Formula, Case, Method, Remark, Result
near-interface O interstitial at Al₂O₃ on GaN(0001), "2.2 Å into the GaN from interface 1, the Ga face, (0001), of GaN against Al2O3, bonded to 4 Ga at charge +2, bonded to 3 Ga at charge -2", DFT (r2SCAN), one site in one model; includes a wider rearrangement of the stack; the defect moves or rebonds away from this site; its depth differs with its charge; the same calculation in HSE06 missed its lab check, thermodynamic charge transition level ε(+2/+1) referenced to the GaN valence band maximum 0.46 eV; thermodynamic charge transition level ε(+1/0) referenced to the GaN valence band maximum 1.39 eV
N-on-O substitution near the SiO₂/polar GaN interfaces, "depth 1.3 Å in a-SiO₂ from interface 1 with the Ga face (0001) of GaN, site with 1 Ga and 1 Si neighbours", DFT (r2SCAN), one site in one model; a metastable level in HSE06; includes a wider rearrangement of the stack; the same calculation in HSE06 missed its lab check, thermodynamic charge transition level ε(+2/+1) referenced to the GaN valence band maximum 0.12 eV
an O vacancy near the interface of Al2SiO5 on GaN(0001), "3.7 Å into the amorphous Al2SiO5 from interface 2, the N face, (000-1), of GaN against Al2SiO5, at a site bonded to 1 Al + 1 Si", HISS, one site in one model; includes a wider rearrangement of the stack; not converged with the cell's size; a lower structure may be missing; the same calculation in HSE06 missed its lab check, thermodynamic charge transition level ε(+2/0) referenced to the GaN valence band maximum 3.63 eV
N vacancy with added 2 H near the interface of pseudomorphic Al0.25Ga0.75N on GaN(0001), "in the GaN, 1.6 Å away from interface 1 with Al₀.₂₅Ga₀.₇₅N, gallium face (0001)", hybrid DFT (HSE06), one site in one model; a metastable level; this method missed its lab check, thermodynamic charge transition level ε(0/-1) referenced to the GaN valence band maximum 3.16 eV
H interstitial near Si₃N₄ on both polar faces of GaN, "depth 2.7 Å in amorphous Si₃N₄ from interface 1 (Ga-polar (0001) GaN/a-Si₃N₄), q = +2: bonded to 1 N, q = -1: bonded to 1 Si", HISS, "one site in one model; a metastable level in HSE06; the H stays a proton, with its electrons on the stack's own atoms; its depth differs with its charge; the same calculation in HSE06 missed its lab check", thermodynamic charge transition level ε(0/-1) referenced to the GaN valence band maximum 3.05 eV
Ga vacancy point defect near the junction of GaN(0001) and Al₀.₅Ga₀.₅N lattice-coherent with it in the plane, "GaN (0001) Ga-face against Al₀.₅Ga₀.₅N, interface 1, 6.2 Å into GaN, site bonded to 4 N", TASK, one site in one model; the same calculation in HSE06 missed its lab check, thermodynamic charge transition level ε(0/-1) referenced to the GaN valence band maximum 0.86 eV; thermodynamic charge transition level ε(-1/-2) referenced to the GaN valence band maximum 1.31 eV; thermodynamic charge transition level ε(-2/-3) referenced to the GaN valence band maximum 1.74 eV